Hg₃InGa₂Te₃I₃ in P31m | HSE06+D3(BJ) | calculated Eg: 1.53 eV
Ba₂N₂At in C2/c | HSE | calculated Eg: 0.00 eV
CaRu4Sn6 in I-42m | HSE | calculated Eg: 0.00 eV
Cd3HgS4 in Pmn21, (010) surface, 14.3 Å film | r²SCAN | calculated Eg: 1.42 eV
La₂YNi₂B₂N₃(100) surface in I4/mmm, thickness t = 7.3 Å | HSE | calculated Eg: 0.00 eV
La3Si2C2 in I4/mmm, (100) surface, 5.7 Å film | HSE | calculated Eg: 0.00 eV
Ta₂Ni₄AlGe₅ in I4/mmm | SCAN | calculated Eg: 0.00 eV
Mn₂FeB₂(101) surface in P4/mbm, thickness t = 7.7 Å | HSE | calculated Eg: 0.00 eV